Compound  Case  Functional  Remark  Shortest nonbonded distance from adsorbate O to surface H [Å]
Mo(CO)₆ on the GaN(0001) surface with 3/4 ML OH and 1/4 ML H₂O on the top Ga atoms  coverage 0.95 per nm², intact  r2SCAN+rVV10  the slab has an unscreened polarization field; the surface is metastable, as it has a lower form  2.46